Simulation summary

1. reactant complex of the gas-phase reaction Hf(CH3O)(MeCp)2(CH3) + HOSiH2OSiH2OH → Hf(OSiH2OSiH2OH)(CH3O)(MeCp)2 + CH4, singlet; second reactant: a molecular model of a pair of neighbouring silanols; surface modeled: silica: r2SCAN-D4//ωB97X-D3(BJ) (remark: not checked against measurements) enthalpy at 298 K relative to the separated reactants -57.8 kJ/mol
2. H_i defect in amorphous In-Ga-Zn oxide, cation ratio In:Ga:Zn = 4:2:3, simulation cell of 168 atoms, sample ID 6, Fermi level at the conduction band bottom, energies vs. ½H2: HSE06 (remark: a learned potential made the glass; the activation energy is too high, to judge by measurements) lowest formation energy plus long-range migration barrier (charge +1) 0.06 eV
3. adsorbate-free (10-10) surface of wurtzite-type ZnO, reaction HfCl3* → HfCl2* + Cl* (further dissociation; following HfCl4 → HfCl3* + Cl*; the grafted Hf is bonded to three O of the surface), 1.34 nm² slab cell: r2SCAN+rVV10 zero-point correction to the activation barrier -0.01 eV, zero-point correction to the reaction energy 0.01 eV
4. cubic gallium(III) arsenide, gallium vacancy defect, charge -1, spin 1, about C3v symmetry, nucleus: Ga with 4 As at 2.44 to 2.47 Å, 2.44 Å from the atom with the most spin, mean of 3 alike: r2SCAN on HSE06 geometries (remark: probably depends on the cell's size; the isotropic part lacks core polarization; in a test radical the isotropic part was over 25% off the all-electron value) isotropic ⁶⁹Ga hyperfine coupling a -15.7 MHz, axial ⁶⁹Ga hyperfine coupling b (A∥ = a + 2b) 1.09 MHz
5. gallium antimonide (space group F-43m), coherent twin interface on the (111) plane, rotation-type twin, compressed by 3% perpendicular to the fault plane, constant-stress enthalpy including the work term: LDA on r2SCAN geometries step in an electron's potential energy across the fault (going towards the cation face) -0.006 eV
6. amorphous ternary oxide containing indium and gallium in a mole ratio of 1 to 5, Ga atom (with a share of the trapped electrons; neighbours O at 1.87, 1.95 and 2.02 Å; nearest metal Ga at 2.56 Å; 1.48 Å from the defect) at an O vacancy (charge 0; the missing O was bonded to 3 Ga; nearest metals Ga at 1.5 Å, Ga at 1.6 Å, Ga at 2.3 Å, In at 3.1 Å and Ga at 3.4 Å): HSE06 on r2SCAN geometries (remark: such values missed their lab check; a learned potential made the glass; the sign means little, as η is near 1) quadrupole coupling C_Q of ⁷¹Ga 22.7 MHz, field-gradient asymmetry η 0.89
7. HfSiO4 (space group I41/amd), B on Si's site, charge +1, spin 1, about C2v symmetry, nucleus: Hf with 8 O at 2.11 to 2.28 Å, 3.99 Å from the atom with the most spin: r2SCAN on HSE06 geometries (remark: a lower, rearranged state exists; the isotropic part lacks core polarization) isotropic ¹⁷⁷Hf hyperfine coupling a -5.02 MHz, axial ¹⁷⁷Hf hyperfine coupling b (A∥ = a + 2b) 0.67 MHz
8. 4H-silicon carbide (space group P63mc), pair made of a silicon vacancy defect and fluorine substituting for carbon, on the hexagonal site of Si and the quasi-cubic site of C, magnetic moment 1 μB at charge -2 and 0 μB at charge -3, metastable configuration at charge -3: HISS + one-dimensional multiphonon theory with HSE06 coupling (remark: such values missed their lab check badly, and real capture can be far faster) direct multiphonon capture cross-section at 300 K (electron capture at charge -2) 1.4e-20 cm²
9. dissociation of adsorbed CCN into C2* and N* on Al-terminated RuAl(100): rev-vdW-DF2 (remark: not checked against measurements) reaction energy (each species adsorbed separately) 0.41 eV
10. clean germanium (100) surface with buckled Ge-Ge dimers and p(2×2) periodicity, etch step (*Ge)2(*GeF)GeF → (*Ge)2GeF2 + *Ge (F moving from its neighbour; once the site has reacted with 1 F2), lateral cell area of 1.28 nm²: transition-state theory on HSE06-D3(BJ)//r2SCAN+rVV10 (remark: r2SCAN+rVV10 missed its lab check on barriers) log10 of the rate constant of crossing the barrier in s⁻¹ (25 °C) -12.3, log10 of the rate constant of crossing the barrier in s⁻¹ (250 °C) -1.5, log10 of the rate constant of crossing the barrier in s⁻¹ (600 °C) 4.3
11. ordered Sc0.125Al0.875N (space group Cm), ruthenium substituting for aluminum, alloy with ordered site occupancy, 2a crystallographic site with 4 adjacent nitrogen atoms, 1.91 Å away on average: DD-RSH-CAM lowest stable charge -2 e
12. amorphous In-Ga oxide (In:Ga = 3:1), O atom (bonded to 1 In and 2 Ga; 2.87 Å from the defect) at interstitial H (charge -1; as H on metal; nearest metals In at 1.8 Å, In at 2.0 Å, Ga at 2.4 Å, In at 2.9 Å and In at 3.5 Å): LAK on r2SCAN geometries (remark: such values missed their lab check; a learned potential made the glass; usually not the lowest form at this charge; includes a lasting rearrangement of the glass) quadrupole coupling C_Q of ¹⁷O 4.12 MHz
13. gaseous Ag(PMe3)⁻, in loosely held pieces, anion of: (trimethylphosphine)silver: ωB97M-V//ωB97X-D3(BJ) ground-state spin multiplicity 1
14. polar orthorhombic (Pca21) HfO2 with Si on 3.12% of the cation sites and uncompensated vacancies on 3.12% of the O sites, stress-free, one quasi-random Hf31SiO62 cell, single domain, axis 1 the long one and 3 along the polarization as counted from fluorite: r2SCAN+rVV10 (remark: not checked against measurements) elastic constant C11 384 GPa, elastic constant C22 399 GPa, elastic constant C33 379 GPa, elastic constant C23 133 GPa, elastic constant C13 114 GPa, elastic constant C12 150 GPa
15. V_Si on the Si-terminated (211) surface of CuAl2-type Ta2Si, surface atoms displaced to the lowest-energy structure found in the as-cut cell: r2SCAN (remark: not checked against measurements; this form of the face wouldn't be stable in equilibrium) Vineyard attempt frequency (along [-111]) 15 THz, magnitude of the saddle's imaginary frequency (along [-111]) 3.9 THz
16. amorphous Ga-Zn oxide (Ga:Zn = 1:5), Zn atom (neighbours O at 1.91, 1.93 and 1.93 Å; nearest metal Zn at 2.95 Å; 1.92 Å from the defect) at an O vacancy (charge +1; the missing O was bonded to 4 Zn; nearest metals Zn at 1.7 Å, Zn at 1.9 Å, Zn at 2.1 Å, Zn at 2.5 Å and Zn at 3.4 Å): r2SCAN (remark: not checked against measurements; a learned potential made the glass; the isotropic part lacks core polarization; this form is never the stable one in HSE06) isotropic ⁶⁷Zn hyperfine coupling 28.6 MHz, principal ⁶⁷Zn hyperfine value (smallest in size) 24.1 MHz, principal ⁶⁷Zn hyperfine value (middle in size) 24.4 MHz, principal ⁶⁷Zn hyperfine value (largest in size) 37.2 MHz
17. 180° ferroelectric domain wall on (100) in tetragonal KNbO3, -3% biaxial strain, ⊥ Ps: r2SCAN (remark: not checked against measurements; the path didn't fully converge) barrier for the whole wall to move one step 574.0 mJ/m²
18. fluorinated monoclinic HfO2(-111), with 18.3 F per nm², one impact of a neutral 15 eV Ar atom, incident along the normal, aimed at a point 0.1 Å from the middle of the widest gap between the top atoms, on a line that passes 1.73 Å from F 1.0 Å above the top and 1.85 Å from F 0.3 Å above the top, slab at 0 K: r2SCAN molecular dynamics (remark: the total energy wasn't well conserved; one trajectory, not a mean) greatest recoil energy of any of the slab's O atoms 0.48 eV, greatest recoil energy of any of the slab's Hf atoms 3.35 eV, greatest recoil energy of any of the slab's F atoms 1.15 eV
19. aqueous-phase scission of the Si-O linkage by HF in the Si(CH3)2F-OSiH3 cluster representing a low-κ SiCOH dielectric, 3 extra explicit H2O, [etchant] = 1 M, associative pathway: LC-ωPBE-D3(BJ)/SMD//B3LYP-D4 (remark: this method missed its lab check) Gibbs energy of the reactant complex relative to the separated reactants (25 °C) 32.1 kJ/mol, Gibbs energy of the first transition state relative to the separated reactants (Si-F forms and 2 H transfers, 25 °C) 66.8 kJ/mol, Gibbs energy of the intermediate relative to the separated reactants (adduct, 25 °C) 69.8 kJ/mol, Gibbs energy of the second transition state relative to the separated reactants (Si-O breaks and H transfer, 25 °C) 71.7 kJ/mol, Gibbs energy of the product complex relative to the separated reactants (25 °C) 24.7 kJ/mol
20. Si dangling bond (backed by two Ge and one O) with Al in place of the Si near the interface of HfO2/SiO2 on Si0.75Ge0.25(001) strained to Si, d = 0.4 Å from interface 4 into Si0.75Ge0.25, lower Si0.75Ge0.25(001)/SiO2 interface: r2SCAN (remark: one site in one model; shallow levels aren't counted) stable charge across the gap of Si0.75Ge0.25 0.00 e
21. monolayer WSe2 on a polar monolayer of α-In2Se3-type In2S3, 2×2 on √3×√3 cells, rotated by 30°, the polar layer strained to fit, the polar layer's dipole towards WSe2, which lies on its fourfold side: optB86b-vdW (remark: not checked against measurements) interlayer binding energy 18.19 meV/Å², interlayer spacing between the facing atomic planes 3.380 Å
22. wurtzite AlN containing 8.33 at.% indium relative to total cations, single-domain (0001) epitaxial film, +2% biaxial strain, alloy modeled by one Al44In4N48 SQS: r2SCAN+rVV10 clamped-ion piezoelectric constant e33 -0.37 C/m², internal-strain part of the piezoelectric constant e33 2.20 C/m², clamped-ion elastic constant C33 424 GPa
23. isolated neutral O–Sr diatomic system, lowest electronic state found, unrestricted calculation: scalar-relativistic r2SCAN net number of unpaired spins (0.15 Å apart) 2, net number of unpaired spins (0.2 Å apart) 2, net number of unpaired spins (0.25 Å apart) 2, net number of unpaired spins (0.3 Å apart) 2, net number of unpaired spins (0.35 Å apart) 2, net number of unpaired spins (0.4 Å apart) 0.00
24. CuAu-I ordered In0.5Ga0.5As, pair made of interstitial hydrogen and an arsenic vacancy defect, In and Ga in alternate (001) planes (the real alloy is mostly random), charge 0, Cs symmetry, local vibrational mode: the highest of 3, mainly a stretch of Ga-H: r2SCAN (remark: the structure may be metastable in r2SCAN) harmonic wavenumber 1880 cm-1, harmonic wavenumber (64-site cell, one k-point) 1824 cm-1, harmonic wavenumber (D in place of the defect's H) 1338 cm-1